{"formula": "cyclo[CH(O)CHCHCHCHCH](ads) → CHCHCHCHCHCHO(ads) on Rh(100)", "xc": "harmonic transition-state theory on RPBE//rev-vdW-DF2", "log10 of the forward rate constant in s⁻¹ at 200 °C": 4.4, "log10 of the forward rate constant in s⁻¹ at 300 °C": 6.0, "log10 of the forward rate constant in s⁻¹ at 400 °C": 7.0, "log10(k_−1/s⁻¹), reverse step, T = 300 °C": 1.6}
{"formula": "Al(CH3CH(CH2)CH3)2Cl* → Al(CH3CH(CH2)CH3)Cl* + CH3CH(CH2)CH3* on the Al-terminated Ni2Al3(10-11) surface", "xc": "harmonic transition-state theory on r2SCAN+rVV10//rev-vdW-DF2", "remark": "the same calculation in rev-vdW-DF2 missed its lab check on barriers", "log10 of the forward rate constant in s⁻¹ at 200 °C": 7.7, "log10 of the forward rate constant in s⁻¹ at 300 °C": 8.6, "log10 of the forward rate constant in s⁻¹ at 400 °C": 9.2, "base-10 logarithm of the per-site reverse rate constant in s⁻¹ at 300 °C and unit coverages": 4.8, "log10 of the reaction probability per incident gas molecule at 300 °C": 0.0}
{"formula": "SiH3SiHSiH3* dissociation to SiH3SiH* and SiH3* on the mixed Ni/Si termination of NiSi(010) (b < a < c setting)", "xc": "harmonic transition-state theory on r2SCAN+rVV10//rev-vdW-DF2", "remark": "the same calculation in rev-vdW-DF2 missed its lab check on barriers; the surface itself rearranges; an adsorbate has partly split", "log10 of the forward rate constant in s⁻¹ at 200 °C": 9.4, "log10 of the forward rate constant in s⁻¹ at 300 °C": 10.1, "log10 of the forward rate constant in s⁻¹ at 400 °C": 10.6}
{"formula": "COH(ads) → OH(ads) + C(ads) on mixed-terminated (Hf/N) HfN(100)", "xc": "harmonic transition-state theory on rev-vdW-DF2", "remark": "this method missed its lab check on barriers", "log10 of the forward rate constant in s⁻¹ at 200 °C": 12.4, "log10 of the forward rate constant in s⁻¹ at 300 °C": 12.5, "log10 of the forward rate constant in s⁻¹ at 400 °C": 12.6, "base-10 logarithm of the per-site reverse rate constant in s⁻¹ at 300 °C and unit coverages": -4.3}
{"formula": "surface reaction CH3CH2CH2C_ads → CH3CH2CHC_ads + H_ads on single-crystal Ir(100)", "xc": "harmonic transition-state theory on optB88-vdW//rev-vdW-DF2", "remark": "the same calculation in rev-vdW-DF2 missed its lab check on barriers", "log10 of the forward rate constant in s⁻¹ at 200 °C": 6.7, "log10 of the forward rate constant in s⁻¹ at 300 °C": 7.9, "log10 of the forward rate constant in s⁻¹ at 400 °C": 8.7, "base-10 logarithm of the per-site reverse rate constant in s⁻¹ at 300 °C and unit coverages": 6.6}
{"formula": "CoH(PF3)4* dissociation to CoH(PF3)3* and PF3* on the Si-terminated CoSi2(111) surface at a precoverage of 5.4 Cl nm⁻²", "case": "slab cell with a surface area of 1.49 nm²", "xc": "harmonic transition-state theory on RPBE//rev-vdW-DF2", "remark": "the barrier may be too high, as the path starts above the reactants' lowest state; only an estimate, as no saddle converged; may be too fast, as any rise to the separated fragments isn't counted; the reactant is unbound in this method, so this means little", "log10 of the forward rate constant in s⁻¹ at 200 °C": -16.0, "log10 of the forward rate constant in s⁻¹ at 300 °C": -10.9, "log10 of the forward rate constant in s⁻¹ at 400 °C": -7.4}
{"formula": "reaction Al(CH3CH(CH2)CH3)2* → Al(CH3CH(CH2)CH3)* + CH3CH(CH2)CH3* on Al/Cu-terminated η2-CuAl(001) (axes b < c < a)", "xc": "harmonic transition-state theory on optB88-vdW//rev-vdW-DF2", "remark": "the same calculation in rev-vdW-DF2 missed its lab check on barriers", "log10 of the forward rate constant in s⁻¹ at 200 °C": 10.6, "log10 of the forward rate constant in s⁻¹ at 300 °C": 11.0, "log10 of the forward rate constant in s⁻¹ at 400 °C": 11.3, "base-10 logarithm of the per-site reverse rate constant in s⁻¹ at 300 °C and unit coverages": 7.7}
{"formula": "CH3CH2I(ads) → C2H5(ads) + I(ads) on Mo(110) at a CH2CHCHCH2 precoverage of 1.8 nm⁻²", "case": "slab cell with a surface area of 1.12 nm²", "xc": "harmonic transition-state theory on optB88-vdW//rev-vdW-DF2", "remark": "the same calculation in rev-vdW-DF2 missed its lab check on clean surfaces' barriers; the layer has a lower arrangement that the search missed; the saddle is mainly another motion than the bond's breaking; further bonds break past the saddle", "log10 of the forward rate constant in s⁻¹ at 200 °C": 11.8, "log10 of the forward rate constant in s⁻¹ at 300 °C": 12.0, "log10 of the forward rate constant in s⁻¹ at 400 °C": 12.1, "base-10 logarithm of the per-site reverse rate constant in s⁻¹ at 300 °C and unit coverages": -5.0}
{"formula": "surface reaction HF(a) → F(a) + H(a) on Si-terminated ZrSi2(021), indexed with c < a < b", "xc": "harmonic transition-state theory on r2SCAN+rVV10//rev-vdW-DF2", "remark": "the same calculation in rev-vdW-DF2 missed its lab check on barriers", "log10 of the forward rate constant in s⁻¹ at 200 °C": 13.0, "log10 of the forward rate constant in s⁻¹ at 300 °C": 13.1, "log10 of the forward rate constant in s⁻¹ at 400 °C": 13.0, "base-10 logarithm of the per-site reverse rate constant in s⁻¹ at 300 °C and unit coverages": -2.2, "log10 of the reaction probability per incident gas molecule at 300 °C": 0.0}
{"formula": "the reaction iPr-amd* → CH3CH(CH3)NCCH3* + CH3CH(CH3)N* on Al-terminated NiAl(100)", "case": "iPr-amd: N,N'-diisopropylacetamidinate", "xc": "harmonic transition-state theory on r2SCAN+rVV10//rev-vdW-DF2", "remark": "the same calculation in rev-vdW-DF2 missed its lab check on barriers", "log10 of the forward rate constant in s⁻¹ at 200 °C": 10.9, "log10 of the forward rate constant in s⁻¹ at 300 °C": 11.1, "log10 of the forward rate constant in s⁻¹ at 400 °C": 11.3, "base-10 logarithm of the per-site reverse rate constant in s⁻¹ at 300 °C and unit coverages": 5.6}
{"formula": "the reaction SiH3N(CH3)2* → N(CH3)2* + SiH3* on Si-terminated IrSi(011) (axes b < a < c) precovered with 3.8 N(CH3)2 per nm²", "case": "1.57 nm² cell", "xc": "harmonic transition-state theory on optB88-vdW//rev-vdW-DF2", "remark": "the same calculation in rev-vdW-DF2 missed its lab check on clean surfaces' barriers; the layer rearranges into a higher form than its reference, and a lower one may exist; it may split as it lands; only an estimate, as no saddle converged; may be too fast, as any rise to the separated fragments isn't counted", "log10 of the forward rate constant in s⁻¹ at 200 °C": 8.4, "log10 of the forward rate constant in s⁻¹ at 300 °C": 9.1, "log10 of the forward rate constant in s⁻¹ at 400 °C": 9.6}
{"formula": "the reaction MoBr4* → MoBr3* + Br* on Si-terminated tetragonal MoSi2(112) precovered with 8.1 Cl per nm²", "case": "1.24 nm² cell", "xc": "harmonic transition-state theory on RPBE//rev-vdW-DF2", "remark": "the surface itself rearranges; the layer has a lower arrangement that the search missed; the saddle has no imaginary mode on a rigid slab; the layer rearranges into a higher form than its reference, and a lower one may exist; may include a further rebuilding of the surface; may be too fast, as any rise to the separated fragments isn't counted; the reactant is unbound in this method, so this means little", "log10 of the forward rate constant in s⁻¹ at 200 °C": -21.6, "log10 of the forward rate constant in s⁻¹ at 300 °C": -16.1, "log10 of the forward rate constant in s⁻¹ at 400 °C": -12.2}